[ωB97M-V without VV10//ωB97X-D3(BJ)] gaseous SiBr, name: bromosilylidyne radical (remark: not checked against measurements): mean electronic polarisability at zero frequency = 8.49 Å3
[ωB97M-V without VV10//ωB97X-D3(BJ)] gaseous Te(vinyl)Cl, name: chloro(vinyl)tellurium (remark: not checked against measurements): mean electronic polarisability at zero frequency = 11.9 Å3
[ωB97M-V without VV10//ωB97X-D3(BJ)] gaseous Ru(O)H, name: hydridooxoruthenium (remark: not checked against measurements): mean electronic polarisability at zero frequency = 6.47 Å3
[ωB97M-V without VV10//ωB97X-D3(BJ)] gaseous CrO2F2, name: difluorodioxochromium (remark: not checked against measurements): mean electronic polarisability at zero frequency = 5.68 Å3
[ωB97M-V without VV10//ωB97X-D3(BJ)] gaseous Pt(CO)2(CNMe), name: dicarbonyl(methyl isocyanide)platinum (remark: not checked against measurements): mean electronic polarisability at zero frequency = 15.5 Å3
[ωB97M-V without VV10//ωB97X-D3(BJ)] gaseous LaH(OMe)2, name: hydridodimethoxolanthanum (remark: not checked against measurements): mean electronic polarisability at zero frequency = 13.1 Å3
[ωB97M-V without VV10//ωB97X-D3(BJ)] gaseous HfCpBr2, name: dibromo(cyclopentadienyl)hafnium (remark: not checked against measurements): mean electronic polarisability at zero frequency = 19.9 Å3
[ωB97M-V without VV10//ωB97X-D3(BJ)] gaseous In(Me-amd), name: (N,N'-dimethylacetamidinato)indium (remark: not checked against measurements): mean electronic polarisability at zero frequency = 17.1 Å3